Computed values

[PBE0] rhombohedral B2NP [R3m], (10-10) in-plane biaxial strain of +4.5%: computed band gap = 1.36 eV
[BEEF-vdW] tetragonal NbZn2Ga [P4/mmm], [100] axis strained by -2.25%, remaining dimensions unchanged: computed band gap = 0.00 eV
[hybrid DFT (HSE06)] GaScIn2N4 [I4/mmm], at 8 GPa: computed band gap = 2.16 eV
[hybrid DFT (HSE06)] tetragonal SrNbNiAs2 [I-4m2]: computed band gap = 0.00 eV
[hybrid DFT (HSE06)] CaCu2SiTe4 [I-42m]: computed band gap = 1.77 eV
[HSE06+D3] monoclinic copper aluminium ditelluride [Pm], P = 2 GPa (remark: doubtful): computed band gap = 1.16 eV; vs measured: CuAlTe2 (I-42d) at ambient pressure: band gap 2.06 eV
[hybrid DFT (HSE06)] tetragonal zirconium(IV) oxide [P42/nmc], (100) in-plane biaxial strain of +2%: computed band gap = 5.67 eV; vs measured: unstrained ZrO2 (tetragonal, P42/nmc): band gap 5.8 eV
[r2SCAN+SOC] rhombohedral Sc4Y3N7 [R3m]: computed band gap = 0.36 eV